Calculated properties

1. reaction W(cyclo[CCHCHCHCHCH])* → W* + cyclo[CCHCHCHCHCH]* on Si-terminated tetragonal WSi2(112) precovered with 14.5 Si per nm², 1.24 nm² cell: RPBE//rev-vdW-DF2 (remark: the search may have missed a lower arrangement of the layer; the clean surface's value is doubtful) TS energy shift, covered minus clean surface, gas-referenced 0.00 eV
2. monoclinic HfO2 (P21/c), C on O's site next to Mg on Hf's site, charge 0, spin 1, on the O site with 3 Hf at a mean 2.08 Å, about C1 symmetry, nucleus: C with 1 O at 1.33 Å, 3 Hf at 2.34 to 2.74 Å and 1 Mg at 2.36 Å, part of the defect and with the most spin: r2SCAN on HSE06 geometries (remark: the ground state is unsure; in a test radical the isotropic part was over 25% off the all-electron value) isotropic ¹³C hyperfine coupling constant 105 MHz, ¹³C anisotropic hyperfine parameter b (A∥ = a + 2b) -33.0 MHz
3. cubic Y2O3 (Ia-3), Al on Y's site, charge +2, spin 1, on the Y site with 6 O at a mean 2.28 Å, about C2 symmetry, nucleus: O with 4 Y at 2.22 to 2.38 Å, 2.74 Å from the atom with the most spin, mean of 2 alike: PBEsol on HSE06 geometries a_iso(¹⁷O) -5.37 MHz, anisotropic ¹⁷O hyperfine coupling constant b (A∥ = a + 2b) -9.62 MHz, Voronoi spin population of the atom 0.126 electrons
4. amorphous InGaZnO_x (In/Ga/Zn molar ratio 10/1/1), O atom (bonded to 2 In and 1 Ga; 3.32 Å from the defect) at an O vacancy (charge +2; the missing O was bonded to 2 In and 1 Zn; nearest metals Zn at 1.9 Å, In at 2.2 Å, In at 2.3 Å, In at 3.2 Å and In at 3.5 Å): HSE06 on r2SCAN geometries (remark: such values missed their lab check; a learned potential made the glass) ¹⁷O quadrupole coupling C_Q (eQV_zz/h) 4.31 MHz
5. reaction Co(CO)3(NO)* → Co(CO)2(NO)* + CO* on Si-terminated CoSi2(111) whose surface already holds 2.7 N(CH3)2 per nm², 1.12 nm² cell: rev-vdW-DF2 (remark: this method missed its lab check on clean surfaces' barriers; DFT didn't follow the whole path) activation barrier relative to the adsorbed reactant 0.51 eV
6. V2AlC (P63/mmc), Re migration by the interstitial mechanism: PBEsol on r2SCAN geometries (remark: not checked against measurements) migration barrier within the (001) plane 0.72 eV, upper bound on the barrier to 3D long-range migration, Em 4.87 eV, transition-state solution energy of Re, highest saddle, vs. elemental bulk Re 4.96 eV
7. reaction Mo(CH2CHCH2)Cp(CO)2* + O* → Mo(CH2CHCH)Cp(CO)2* + OH* on Mo(110) precovered with 4.6 O per nm², 1.75 nm² cell: harmonic transition-state theory on RPBE//rev-vdW-DF2 (remark: may be too fast, as any rise to the separated fragments isn't counted) 200 °C forward rate constant per site at unit coverages, log10(k/s⁻¹) -3.3, 300 °C forward rate constant per site at unit coverages, log10(k/s⁻¹) -0.5, 400 °C forward rate constant per site at unit coverages, log10(k/s⁻¹) 1.6
8. parallel bilayer of WGe2N4 in AbBcBbA AbBcBbA stacking, sites lettered from the bottom, anions in capitals: rev-vdW-DF2 (remark: not checked against measurements) E − E(AbBcBbA BcCaCcB) 65.24 meV per unit cell, interlayer gap Δz between the interfacial atomic planes 3.461 Å
9. amorphous GeSe2, reaction Se-Se + HCl → Se-Cl + H-Se of one molecule with one Se-Se bond, at one 2.34 Å bond picked for a low transition state and for a low product, with the attacked Se bonded to 1 Se and 1 Ge, and the leaving Se to 1 Se and 1 Ge at an angle of 101° to the bond: r2SCAN+rVV10 (remark: barely checked against measurements; a learned potential made the glass; other bonds change too; probably about 0.2 eV too low, to judge by coupled cluster on molecules; the highest of 2 saddles; the attacked bond doesn't fully break) energy barrier relative to the most stable pre-reaction complex at the bond 1.40 eV
10. amorphous InZnO_x (In/Zn = 5/1), O atom (neighbours In at 2.08 Å (which has 6 O), In at 2.09 Å (5 O), In at 2.17 Å (5 O); 2.35 Å from the defect) at interstitial H (charge -1; as H on metal; nearest metals Zn at 1.7 Å, In at 1.9 Å, In at 2.3 Å, In at 3.1 Å and In at 3.4 Å): r2SCAN ΔSCF (remark: not checked against measurements; a learned potential made the glass; usually not the lowest form at this charge; without the cell's charged background, about 0.2 eV higher per unit of positive charge) O 1s binding energy relative to the average for oxygen in the defect-free film -0.45 eV
11. a Ga vacancy near the interface of Al2O3 on In0.5Ga0.5As(110), 1.0 Å into the In0.5Ga0.5As from interface 1, the upper (110) face of In0.5Ga0.5As against Al2O3, at a site bonded to 3 As + 1 O: HSE06 (remark: one site in one model; one charge is only metastable; includes a wider rearrangement of the stack; not converged with the cell's size; this method missed its lab check; includes rebonding) mass-weighted displacement ΔQ between charge states -1 and -3 24.1 amu^½ Å
12. splitting of surface-bound (CH3)3CNH2 into surface-bound CH3C(CH2)(CH3)NH2 and one hydrogen adatom on iridium (111) precovered with methylcyclopentadienyl at an areal density of 1.9 nm⁻², 1.61 nm² cell: rev-vdW-DF2 (remark: this method missed its lab check on clean surfaces' barriers; any barrier to entering the layer is left out) Ea,app (from the gas-phase reactant) -0.41 eV
13. interstitial O atom near the interface of a SiO2 layer on Si(110), 3.2 Å into the amorphous SiO2 from interface 1, bonded to 2 Si at charge 0, bonded to 1 H + 1 Si at charge -2, Fermi level at the VBM of Si, against O2 molecules: HSE06 (remark: one site in one model; not checked against measurements) defect formation energy in charge state 0 -2.15 eV
14. wurtzite gallium nitride (#186), (F_i–Cd_Ga) defect complex, in its lowest form at each charge: DD-r2SCAN (remark: the pair may not be bound; not checked against measurements) double acceptor level (-/2-) above Ev 1.52 eV, dε(-1/-2)/dP, referenced to the VBM 4 meV/GPa, pressure coefficient of EC − ε(-1/-2) 33 meV/GPa
15. amorphous GaZnO_x (Ga/Zn = 1/2), O atom (bonded to 1 Ga and 2 Zn; 3.56 Å from the defect) at interstitial H (charge -1; as a hydroxyl; nearest metals Ga at 2.4 Å, Zn at 2.4 Å, Zn at 2.5 Å, Zn at 2.6 Å and Zn at 2.7 Å): LAK on r2SCAN geometries (remark: such values missed their lab check; a learned potential made the glass; metals trap two of the electrons, and in HSE06 such forms are almost never as stable as charge +1) ¹⁷O quadrupole coupling C_Q (eQV_zz/h) 5.26 MHz
16. the reaction TiCl4(g) + 8 SiH3Cl(g) → TiSi2(s) + 6 SiH2Cl2(g) + 6 H2(g): ωB97M(2) with measured sublimation enthalpies and rev-vdW-DF2's formation energy of the solid (remark: the same calculation in ωB97M-V missed its lab check) ΔH_298K for the reaction -1.40 eV
17. BN (F-43m), Si on N's site, charge -1: PBEsol (partly with r2SCAN force constants) + T-matrix (remark: not checked against measurements; the defect's scattering is probably a little low; a charged defect's resonance can depend on the cell's size) minimum resonant phonon-scattering frequency, sharp or broad, from the phase shifts δ(ω) 12 THz
18. cubic boron arsenide (#216), Sn_B center, charge +1: r2SCAN + T-matrix (remark: not checked against measurements) minimum resonant phonon-scattering frequency, sharp or broad, from the phase shifts δ(ω) 3.1 THz
19. Al2SbAs (P-4m2), interstitial Mn, an ordered alloy: DD-RSH-CAM (remark: a lower state may be missing; spin-orbit coupling matters here, and is left out; may be too deep; less sure for a partly filled d or f shell; a less sure level; this method missed its lab check) double donor level (2+/+) above Ev 0.93 eV, double donor level (2+/+) below Ec 0.49 eV
20. HfZrO4 (Pc), vacancy of O next to interstitial H, on the O site with 2 Hf + 2 Zr neighbours at a mean 2.19 Å, net spin 0 μB at charge -1 and 1 μB at charge -2, in a metastable form at charge -2: DD-r2SCAN (remark: the host also self-traps holes; such values missed their lab check) vertical emission energy for recombination of a valence band hole with the defect in charge state -2 4.83 eV
21. the aqueous cleavage of the Si-O bond of Si(CH3)2(OH)-OSi(OH)3 (a cluster model of a low-k organosilicate) by HF2⁻, 3 further explicit waters, etchant at 1 mol/L, associative path: B3LYP-D4/C-PCM (remark: this method missed its lab check; a lower path may exist; rough, as its top isn't a saddle) ΔG at 25 °C from the lower to the upper of the two points defining the ωB97M-V barrier 79.7 kJ mol⁻¹
22. reaction Mo(CO)6* → Mo(CO)5* + CO* on Si-terminated tetragonal MoSi2(112) precovered with 4.8 I per nm², 1.65 nm² cell: rev-vdW-DF2 (remark: this method missed its lab check on clean surfaces' barriers; it binds differently on the clean surface) TS energy shift, covered minus clean surface, gas-referenced 0.81 eV
23. monoclinic zirconia (#14), (Si_Zr–C_O) defect complex, charge +1, spin 1/2, on the O site with 4 Zr at a mean 2.21 Å, about C1 symmetry, nucleus: Zr with 7 O at 2.02 to 2.31 Å, 3.21 Å from the atom with the most spin: HSE06 (remark: this charge is never the stable one; the isotropic part is numerically unsure by about 3 MHz; the isotropic part lacks core polarization) smallest-magnitude principal value of the ⁹¹Zr hyperfine tensor -8.03 MHz, intermediate-magnitude principal value of the ⁹¹Zr hyperfine tensor -8.46 MHz, ⁹¹Zr hyperfine interaction tensor eigenvalue of greatest magnitude -12.1 MHz
24. rutile TiO2 with 1 Zn for Ti and 2 Ta for Ti in 16 formula units, lowest arrangement found, stress-free, space group Cm, the ideal rutile cell's axes a ≤ b: LDA (remark: not checked against measurements; the rutile cell can't hold a distortion that may lower it) lattice parameter a 4.582 Å, lattice constant b 4.582 Å, cell length c 2.941 Å, unit-cell volume per formula unit (V/Z) 30.87 Å³